DFT results

According to r2SCAN+rVV10 with HSE06 band edges, interstitial Te in ScSbTe3 (Pnma) (remark: further charges may be stable) has a zero-phonon line (ZPL) for hole capture at q = -2 of 0.72 eV, an E_rel (h⁺ capture at q = -2) of 0.11 eV, a photoluminescence peak energy for radiative recombination of a valence-band hole with the defect in charge state -2 of 0.61 eV and an emission linewidth at room temperature for hole capture by the -2 charge state of 0.18 eV.
According to HSE06, the Cd_Hf defect in orthorhombic HfO2 (Pca2_1) (remark: further charges may be stable) has a (0/-2) level relative to the valence band maximum of 1.04 eV and a (0/-2) level's depth below the conduction band minimum of 5.05 eV.
According to r2SCAN, the (112) surface of Ba3Sn2O7 (I4/mmm) (ending in half a plane of BaO over Sn) has an outward displacement of the outermost Ba atoms relative to the slab centre of -0.03 Å and an outward displacement of the outermost O atoms relative to the slab centre of 0.79 Å.
According to r2SCAN with HSE06 band edges, the C_P defect in arsenopyrite-type RhP2 (on the 4e position, fractional coordinates 0.17, 0.12, 0.81) has a (0/-1) level relative to the valence band maximum of 0.01 eV and a (0/-1) level's depth below the conduction band minimum of 0.81 eV.
According to r2SCAN+rVV10, rhombohedral CoPaTe2 (R3m) has a nearest-neighbour Co–Te distance of 2.63 Å and a nearest-neighbour Co–Pa distance of 2.65 Å.
According to r2SCAN, the (110) L21 LaCu2In surface (LaCu2In-terminated, with LaCu2In beneath) has a specific surface energy of 1.04 J m⁻².
At the r2SCAN level, the (100) orthorhombic perovskite SrNbO3 surface (O-terminated, with SrNbO beneath) shows an electron work function of 2.80 eV.
According to DD-RSH-CAM, the Se_Mo defect in 2H-MoSe2 (remark: further charges may be stable) has a (0/-1) level relative to the valence band maximum of 0.70 eV and a (0/-1) level's depth below the conduction band minimum of 0.68 eV.
At the r2SCAN level, the (110) cubic HfTaFe4 surface (F-43m) (HfTaFe2-terminated, with 2 Fe beneath) shows an electron work function of 4.08 eV.
At the r2SCAN level, the (011) orthorhombic BaNi2Ge surface (Pmmn) (Ba-terminated, with Ni beneath) shows an electron work function of 2.59 eV.
At the r2SCAN with HSE06 band edges level, the Va_B defect in triclinic Cd2B2O5 (P-1) (crystallographic site 2i, (x, y, z) = (0.32, 0.87, 0.18)) shows an unpaired electron count at charge +2 of 1, an unpaired electron count at charge +1 of 0.00, an unpaired electron count at charge 0 of 1, an unpaired electron count at charge -1 of 0.00, an unpaired electron count at charge -2 of 1 and an unpaired electron count at charge -3 of 0.00.
According to r2SCAN, the (100) full-Heusler Ru2TiSi surface (terminated by half a plane of Ru, with TiSi beneath) has an electron work function of 3.47 eV.